Computed values

[GGA-PBEsol] amorphous SiO2 with 4.1 OH/nm², band of the O-H stretch of hydrogen-bonded OH bonded to Si (the highest in wavenumber of 3 such; one mode per cell) at the reacting site after the step O-H* + SiMe3(NMe2) → O-SiMe2(NMe2)* + CH4, 1.5 nm² cell (remark: one small patch, and a learned potential made the glass; the product may have lower forms): average length of the stretching bonds = 1.012 Å
[scalar-relativistic r²SCAN] an isolated pair of neutral As and Bi atoms, lowest electronic state found, positive if the Bi end is positive: net electric dipole at a pair distance of 0.8 Å = -1.37 D, net electric dipole at a pair distance of 0.9 Å = -0.73 D, net electric dipole at a pair distance of 1 Å = -0.26 D, net electric dipole at a pair distance of 1.1 Å = 0.04 D, net electric dipole at a pair distance of 1.2 Å = 0.20 D, net electric dipole at a pair distance of 1.3 Å = 0.29 D
[PBEsol ΔSCF on r²SCAN+rVV10 geometries] Ir(111) with one fcc-bound O atom per four top-layer Ir atoms (2×2 periodicity), surface O atom (bonded to Ir, and to C and Al of the adsorbate; 0.9 Å above the adsorbate-free surface's top heavy atom) beside reacted AlEt3 (split into C4H10Al (on Ir and O) and C2H5 (on O)), coverage 0.98 per nm² (remark: its lab check passed, but had no case like this; other products may be lower): O 1s BE (vs. EF, one-point calibration to experiment) = 531.23 eV
[GGA-PBEsol] Mo (space group Im-3m), zinc replacing molybdenum at the 71-degree mixed (1/2)⟨111⟩ dislocation, Burgers vector 1/2⟨111⟩, line along ⟨111⟩, glide plane (110), one defect per 8.1 Å of line: Zn nearest-neighbour distance at the dislocation core = 2.49 Å, Löwdin atomic charge of Zn at the dislocation core = 1.06 e, distance r from the core center, most stable site = 1.3 Å, Voronoi excess volume of its most favourable core site before segregation = -3.4 %